First-principles data

According to r2SCAN+rVV10, CdSb2O6 (P-31m) has a net spin moment of 0.00 μB/atom.
According to r2SCAN, HoU2Ni9 (R-3m) (remark: 4f moments left out) has a net spin moment of 0.00 μB/atom.
According to HSE06, ordered Zr0.75Ti0.25O2 (I-42m) has a net spin moment of 0.00 μB/atom.
According to r2SCANh, LaCu18Sc17O36 (P-3m1) has a net spin moment of 0.00 μB/atom.
At the r2SCAN level, PrNi5B2 (P4/mmm) (remark: 4f moments left out) shows a net spin moment of 0.00 μB/atom.
According to r2SCANh, Sr7MgNb16O32 (Cm) has a net spin moment of 0.00 μB/atom.
According to r2SCAN, Sc3MgPt2 (P-3m1) has a net spin moment of 0.00 μB/atom.
According to r2SCAN, Ni5Pt2 (Cmmm) has a net spin moment of 0.71 μB/atom.
According to optB86b-vdW, InGeTe3 (P-31m) has a net spin moment of 0.00 μB/atom.
According to r2SCAN, Pt5Cu2 (C2/c) has a net spin moment of 0.00 μB/atom.
According to PBEsol, Zr36CrGe17N18 (Amm2) (remark: the magnetic order is undecided) has a net spin moment of 0.00 μB/atom.
According to r2SCAN, ordered Hf0.5Zr4.5In (P4/mmm) has a net spin moment of 0.00 μB/atom.
At the r2SCAN level, Gd5MgAl4 (P4/mmm) shows a net spin moment of 0.00 μB/atom.
At the r2SCAN level, Cs8Mg4(TeO4)(SeO4)7·24H2O (P1) shows a net spin moment of 0.00 μB/atom.
At the r2SCAN level, FeNiPt2 (P4/mmm) shows a net spin moment of 1.29 μB/atom.
At the r2SCAN level, La5GeSe4 (I4/m) shows a net spin moment of 0.00 μB/atom.